Calculated properties

CH3C(O)2CHC(CH3)O* + O* → CH3C(O)2CHC(CH2)O* + OH* step on the (10-11) surface of Ru by RPBE//rev-vdW-DF2 (remark: not checked against measurements) → ΔE_rxn (species adsorbed separately) 0.16 eV
5 Mn atoms clustered on an α-cristobalite SiO2(101) surface having 4.9 single surface hydroxyls (one OH per Si) per nm², unreacted on the surface by DFT (PBEsol) (remark: the same calculation in r2SCAN+rVV10 missed its lab check; rests on an intact structure that is metastable against reacting with the surface; its magnetic state differs between methods; the flat form isn't level) → energy of the heaped or upright form less the flat-lying form -1.24 eV